Rh4LuNaB4 (F222, orthorhombic); r2SCAN meta-GGA; ρ_calc: 7.80 g/cc; energy relative to competing phases: 14 meV atom⁻¹; E_coh per atom: 5.75 eV per atom; total DOS at the Fermi energy: 0.15 per eV per atom
Lu2O7Se2 (P42/ncm, tetragonal); HSE06 hybrid DFT; net magnetic moment μ: 0.0 μB/atom